Calculated properties

crystal, symmetry, case, functional, remark, result
β-silicon nitride, -, -2% biaxial strain in the (10-10) plane, SevenNet-0+D3(BJ) (machine-learned potential), -, E_strain 12.02 meV atom⁻¹; average in-plane stress (tensile positive) -9.366 GPa
AlGa5N6, P31m, -0.75% biaxial strain in the (0001) plane, PBE, -, E_strain 1.719 meV atom⁻¹; average in-plane stress (tensile positive) -3.158 GPa
TiNb3Ta2C6, Pm, -2.4% uniaxial strain along [010], PET-OMat-S (machine-learned potential), -, E_strain 8.011 meV atom⁻¹; uniaxial stress (tension positive) -9.905 GPa
half-Heusler NiTiSi, -, -3.6% biaxial strain in the (110) plane, LDA, -, E_strain 46.69 meV atom⁻¹; average in-plane stress (tensile positive) -15.54 GPa
LaKTe2, R-3m, -2% uniaxial strain along [1-100], MACE-MPA-0 (machine-learned potential), -, E_strain 2.044 meV atom⁻¹; uniaxial stress (tension positive) -0.781 GPa
ordered Cd0.25Hg0.25Zn0.5S, P3m1, +1.2% biaxial strain in the (0001) plane, SevenNet-0 (machine-learned potential), -, E_strain 2.039 meV atom⁻¹; average in-plane stress (tensile positive) 1.146 GPa
SrLi4, P63/mmc, +1.2% uniaxial strain along [0001], PET-OMat-S (machine-learned potential), -, E_strain 0.204 meV atom⁻¹; uniaxial stress (tension positive) 0.203 GPa
ordered SrHf0.5Ti0.5O3, Pmm2, "+3% biaxial strain in the (010) plane, other dimensions held", PET-OMat-S (machine-learned potential), -, E_strain 21.02 meV atom⁻¹; average in-plane stress (tensile positive) 7.524 GPa
yttrium orthoaluminate, R32, -1.2% uniaxial strain along [1-100], MACE-MPA-0 (machine-learned potential), -, E_strain 1.183 meV atom⁻¹; uniaxial stress (tension positive) -2.706 GPa
GeSe, -, "sheet, -2% biaxial strain in its plane", PBE, -, E_strain 6.190 meV atom⁻¹; mean normal membrane stress (tension positive) -1.240 N/m
B2 cesium chloride, -, +0.75% biaxial strain in the (001) plane, PBE, -, E_strain 0.450 meV atom⁻¹; average in-plane stress (tensile positive) 0.265 GPa
ordered W0.5Mo0.5N, P63/mmc, -1.5% biaxial strain in the (0001) plane, r2SCAN, doubtful, E_strain 11.93 meV atom⁻¹
Cu2ZnSnS4, I-4, -2.4% biaxial strain in the (001) plane, PBEsol, -, E_strain 6.483 meV atom⁻¹; average in-plane stress (tensile positive) -2.162 GPa
sodium niobate, R3m, -0.75% biaxial strain in the (0001) plane, PW91, -, E_strain 1.176 meV atom⁻¹; average in-plane stress (tensile positive) -1.965 GPa
AlInScN3, P3m1, "-4.5% uniaxial strain along [1-100], other dimensions held", LDA, -, E_strain 31.66 meV atom⁻¹; uniaxial stress (tension positive) -22.19 GPa
6H-zinc sulfide, P63mc, +0.8% biaxial strain in the (0001) plane, PET-OMat-S (machine-learned potential), -, E_strain 1.191 meV atom⁻¹; average in-plane stress (tensile positive) 1.166 GPa
potassium arsenite, Pbcm, -2% biaxial strain in the (100) plane, PBEsol, -, E_strain 4.653 meV atom⁻¹; average in-plane stress (tensile positive) -1.945 GPa
Sn3SeTe2, P-3m1, "-2.25% biaxial strain in the (0001) plane, other dimensions held", r2SCAN, -, E_strain 11.34 meV atom⁻¹; average in-plane stress (tensile positive) -2.741 GPa
ordered In0.75Ga0.25Se0.5S0.5, P3m1, "-3% biaxial strain in the (0001) plane, other dimensions held", r2SCAN+rVV10, -, E_strain 18.06 meV atom⁻¹; average in-plane stress (tensile positive) -3.766 GPa
Ti4CN3, Pmmm, "-3% biaxial strain in the (010) plane, other dimensions held", PET-MAD-S 1.6 (machine-learned potential), -, E_strain 38.34 meV atom⁻¹; average in-plane stress (tensile positive) -22.75 GPa
ordered Ga0.5Al0.5As0.5Sb0.5, R3m, +1% uniaxial strain along [0001], PBE, -, E_strain 0.825 meV atom⁻¹; uniaxial stress (tension positive) 1.024 GPa
ScInGaN3, P3m1, +2.25% uniaxial strain along [1-100], PET-MAD-S 1.6 (machine-learned potential), -, E_strain 3.667 meV atom⁻¹; uniaxial stress (tension positive) 3.884 GPa
NbTa2N3, Cm, -1% biaxial strain in the (001) plane, SevenNet-0 (machine-learned potential), -, E_strain 3.653 meV atom⁻¹; average in-plane stress (tensile positive) -5.429 GPa
Ag2Cu2Al, R3m, +3.6% uniaxial strain along [0001], EAM (force field), -, E_strain 6.365 meV atom⁻¹; uniaxial stress (tension positive) 3.706 GPa